r²SCAN+rVV10//rev-vdW-DF2 gives the sublimation 1/2 In2(C7H17N2O)2(Me)4(s) → InC9H23N2O(g) (C7H17N2O has SMILES CN(C)CC([O-])CN(C)C) (molecular crystal, space group P-1, 1 formula unit per primitive cell, an ordered model of a disordered crystal) (remark: the same calculation in rev-vdW-DF2 missed its lab check on differences between like compounds) an electronic energy change on sublimation (no vibrational terms) of 171.0 kJ mol⁻¹ and a molar enthalpy of sublimation at T = 298 K of 166.4 kJ mol⁻¹.
transition-state theory on rev-vdW-DF2//r²SCAN+rVV10 gives the reaction [C4H7O]* + Ru(EtCp)2 → EtCp* + [C4H7O]Ru(EtCp)* (Ru(EtCp)2 = bis(ethylcyclopentadienyl)ruthenium) at a full inhibitor layer of butanal (bound by butanal → C4H7O* + ½ H2; 6.1 per nm²) on clean (0001) surface of cobalt (lateral cell area 1.47 nm², under 10 Pa of gas) (remark: not checked against measurements; a structure isn't fully relaxed; a surface atom is drawn up, over an unknown barrier; from a constrained structure, not a true saddle; with estimated vibrations) a log10 of the surface reaction rate constant relative to the adsorbed state, k in s⁻¹, T = 250 °C of -71.6.
harmonic transition-state theory on r²SCAN+rVV10//rev-vdW-DF2 gives the MoOCl4* + Si* -> MoOCl3* + SiCl* step on the Si-terminated tetragonal MoSi2(112) slab (remark: the same calculation in rev-vdW-DF2 missed its lab check on barriers; the surface itself rearranges) a common logarithm of the rate constant of the forward reaction in s⁻¹ per site, at 200 °C and unit coverages of 5.1, a common logarithm of the rate constant of the forward reaction in s⁻¹ per site, at 300 °C and unit coverages of 6.4, a common logarithm of the rate constant of the forward reaction in s⁻¹ per site, at 400 °C and unit coverages of 7.3 and a log10 kb (s⁻¹ per site, unit coverages) at 300 °C of -1.5.
optB88-vdW//rev-vdW-DF2 gives an adlayer of Me-amd on Al-terminated RuAl(100) (1.61 nm² cell, Me-amd: N,N'-dimethylacetamidinate) (remark: not checked against measurements; at best metastable in rev-vdW-DF2; a forced packing, past saturation) a ΔEf per adsorbate at θ = 5.0 nm⁻² (ref. CH4(g), NH3(g), H2(g)) of 3.46 eV.
PBEsol on r²SCAN+rVV10 geometries gives a shorted capacitor of polar (Pca21) ZrO2 (001) between Cu(111) electrodes (8 cation planes thick, fcc Cu strained to fit the film, abrupt single-domain model, polarization counted from cubic fluorite) (remark: the same calculation in r2SCAN+rVV10 missed its lab check; includes any change in the interface's bonding) a change in electron Schottky barrier height on polarization reversal (P away from minus toward the electrode) of -0.29 eV.
PBEsol ΔSCF on r²SCAN+rVV10 geometries gives a Cl atom (in Cl3GaHHfO2; bonded to Hf; one of 3 alike) of the adsorbed product of the step Ga-O-H* + HfCl4 → Ga-O-HfCl3* + HCl (earlier: GaMe3 binds at O-H and loses Me as CH4, then H2O replaces the grafted group's Me with OH, releasing CH4 (twice)) on α-cristobalite SiO2(101) with 4.9 Q³ silanols/nm² (at a coverage of 0.61/nm²) (remark: its lab check passed, but had no case like this; the product may have lower forms) a Cl 2p3/2 binding energy (referenced to the vacuum level of the adsorbate-free surface, calibrated to one measured line) of 204.33 eV.
PBEsol on HSE06 geometries predicts that a chromium-for-hafnium substitution in monoclinic HfO2 (charge -2, spin 2, about C1 symmetry, nucleus: Cr with 4 O at 1.98 to 2.13 Å, part of the defect and with the most spin) (remark: not checked against measurements) has a chromium-53 nuclear quadrupole coupling constant (NQCC) of -9.13 MHz.
collision-limit rate theory on r²SCAN-D4//ωB97X-D3(BJ) (ωB97X-V for some structures) predicts that the gas-phase protolysis Ni(acac)2 + N2H4 → Ni(NH2NH)(acac) + Hacac (Hacac: acetylacetone (enol), acac: acetylacetonate) (remark: the same calculation in ωB97M-V missed its lab check on rates; no saddle was found, and the real rate may be far lower; a ground state's spin is unsure; needs a change of spin, so may be far slower) has a base-10 logarithm of an upper bound to the triplet-path bimolecular rate constant in cm³ molecule⁻¹ s⁻¹ at 100 °C in the high-pressure limit of -15.7, a base-10 logarithm of an upper bound to the triplet-path bimolecular rate constant in cm³ molecule⁻¹ s⁻¹ at 200 °C in the high-pressure limit of -14.3, a base-10 logarithm of an upper bound to the triplet-path bimolecular rate constant in cm³ molecule⁻¹ s⁻¹ at 300 °C in the high-pressure limit of -13.4 and a base-10 logarithm of an upper bound to the triplet-path bimolecular rate constant in cm³ molecule⁻¹ s⁻¹ at 400 °C in the high-pressure limit of -12.7.
DFT-PBEsol gives Li on Si's site in 4H-SiC (P63mc) (4H polytype, quasi-cubic (k) Si site, neutral, 3 unpaired electrons) (remark: from a small supercell, whose images affect the defect strongly) a d_Li–C (3 nearest C) of 2.07 Å, a k_stretch(Li–C) for the 3 nearest C atoms of 3.0 eV/Å², a Li–C distance (4th nearest C atom) of 2.12 Å and a k_stretch(Li–C) for the 4th nearest C of 2.3 eV/Å².
r²SCAN+rVV10 predicts that HfCp(NMe2)3 adsorbed on Si0.5Ge0.5(100)-(2×1), with one Cl on each dimer atom (coverage 0.82 per nm², intact) (remark: not checked against measurements; the gap nearly closes, so it's sensitive to the cell and method; one random arrangement of the alloy) has an electronic adsorption energy ΔE_ads, exothermic negative of -0.63 eV.
r²SCAN + Boltzmann transport with a constant relaxation time gives CaNi2P2 (I4/mmm, No. 139) (r2SCAN lattice parameters and atomic positions) (remark: this method missed its lab check on Hall coefficients for a constant mean free path) a low-field Hall coefficient R0 for H ∥ a at T = 295 K of -0.489 ×10⁻¹⁰ m³/C, an ordinary Hall coefficient R0 in the low-field limit (T = 295 K, H ∥ c, negative for electrons) of 0.396 ×10⁻¹⁰ m³/C and an orientation-averaged normal Hall coefficient at 295 K (low field, negative for n-type conduction) of -0.194 ×10⁻¹⁰ m³/C.
r²SCAN+rVV10 gives a gain peak (mostly the antisymmetric C-H stretch of CH3 bonded to N; the higher in wavenumber of 2 such) in the infrared difference spectrum (after less before, reacting groups only, field normal to the surface, 20 cm-1 line width) of the step SiMe3(NMe2) → SiMe3* + NMe2* on bare Si(100), with buckled dimers (p(2×2)) (1.2 nm² cell) (remark: the product may have lower forms) a harmonic frequency ω of 3083 cm⁻¹.
PBEsol ΔSCF on HSE06 geometries gives an O atom (bonded to 2 Al at 1.75 to 1.91 Å and 1 Ga at 2.00 Å; 4.4 Å from the defect's centre; 2.5 Å into the amorphous Al2O3 from the interface) at an As vacancy (charge +1; 1.9 Å into the In0.5Ga0.5As from the interface) in a stack of Al2O3/cation-terminated In0.5Ga0.5As(001) (remark: atoms' shifts narrowly missed their lab check; one small model of the interface; the alloy is an ordered stand-in) an O 1s chemical shift from the average binding energy in the bulk-like region of the amorphous Al2O3 in the absence of the defect of -0.58 eV, an O 1s ΔBE (initial-state part, ref. mean BE inside a-Al2O3 without the defect) of 0.23 eV and an O 1s binding energy shift arising from final-state effects, relative to the average line inside the amorphous Al2O3 in the absence of the defect of -0.81 eV.
ωB97X-D3(BJ) predicts that the gas-phase abstraction BCl3 + CH3 → BCl2 + CH3Cl has an entropy of the doublet transition state relative to the separated reactants at 298 K and 1 bar of -126.7 J/(mol K) and a ZPE contribution to ΔH‡ relative to the separated reactants on the doublet surface of 15.3 kJ mol⁻¹.
rev-vdW-DF2 gives the step c-[CH(SiH)CHCHCHCH](ad) → c-[CH(Si)CHCHCHCH](ad) + H(ad) on the Si-terminated (011) facet of PtSi (b < a < c) (remark: not checked against measurements) a reaction energy with each species adsorbed separately of -0.25 eV.
ωB97M-V//ωB97X-D3(BJ) gives gaseous MoBr(CO)2⁺ (cation of: bromodicarbonylmolybdenum) (remark: a ground state's spin is unsure) a ground state multiplicity M of 3.
HSE06 on r²SCAN geometries gives an O atom (bonded to 3 In and 1 Zn at 1.95 to 2.43 Å) in a-InZnO (In:Zn = 5:1) (sample 1, generated by quenching, no defect introduced) (remark: such values missed their lab check; a learned potential made the glass) an oxygen-17 quadrupolar coupling C_Q of 4.01 MHz.
vdW-DF2 predicts that PCl3 adsorbed on the clean Rh(111) surface (1.01 intact molecules per nm²) (remark: at best metastable, as a reacted form is lower in r2SCAN+rVV10) has a length of the shortest adsorbate-to-surface P-Rh bond of 2.18 Å.
rev-vdW-DF2 gives adsorbed Al(CH3)3 on Ru(0001) (remark: this method missed its lab check on binding energies; some starts fell apart, so it may be short-lived) a ΔG of adsorption at 200 °C and a pressure of 10 Pa, harmonic adsorbate model of -0.49 eV, a ΔG of adsorption at 300 °C and a pressure of 10 Pa, harmonic adsorbate model of -0.20 eV and a ΔG of adsorption at 400 °C and a pressure of 10 Pa, harmonic adsorbate model of 0.08 eV.
RPBE//rev-vdW-DF2 gives the reaction Hf(N(CH3)2)(NH2)* + H* → Hf(NH2)* + HN(CH3)2* on Hf/N-terminated HfN(100) (remark: the program warned about an electronic state; the saddle is only one stage's, and another may be higher; DFT didn't follow the whole path) a reaction barrier referenced to the separately adsorbed reactants of 2.43 eV.
r²SCAN with semicore states gives an O atom (bonded to 2 In and 1 Ga at 1.95 to 2.16 Å) in a-InGaO (In:Ga = 1:1) (sample 4, generated by quenching, no defect introduced) (remark: such values missed their lab check; a learned potential made the glass) an oxygen-17 quadrupolar coupling C_Q of 4.79 MHz.
DFT-r2SCAN predicts that an In atom (neighbours O at 2.09, 2.10, 2.13, 2.14 and 2.16 Å; nearest metal Zn at 3.28 Å; 5.2 Å from the defect) at an O vacancy (charge +1; the missing O was bonded to 1 In, 1 Ga and 2 Zn; nearest metals Ga at 2.0 Å, Zn at 2.1 Å, Zn at 2.3 Å, In at 2.6 Å and Ga at 3.3 Å) in In-Ga-Zn oxide (amorphous, 3:1:2 metal atomic ratio) (remark: a learned potential made the glass; this form is never the stable one in HSE06) has a s contribution to the local spin moment in the PAW sphere of 0.002 electrons, a p-projected spin density integrated over the atomic PAW sphere of 0.001 electrons and a d component of the site-projected spin magnetisation (PAW sphere) of 0.001 electrons.
HSE06 on r²SCAN+rVV10 geometries gives wurtzite GaN doped with Sc (33.3% of all cation sites), with the dopants filling adjacent c-planes in sequence (stress-free conditions, Ga32Sc16N48 computational cell, 48 formula units reversing polarization by the lowest-barrier unconstrained path located) a computed bandgap (at the transition state) of 3.31 eV.
r²SCAN+rVV10 predicts that wurtzite GaN with Y on 50% of the cation sites (stress-free, one quasi-random Ga24Y24N48 cell, single domain) (remark: this method missed its lab check) has a piezoelectric charge constant d33 of 39.5 pm/V, a piezoelectric charge constant d31 of -17.1 pm/V, a piezoelectric charge constant d15 of -2.8 pm/V and an effective piezoelectric coefficient d33,f of a clamped film along c of 15.62 pm/V.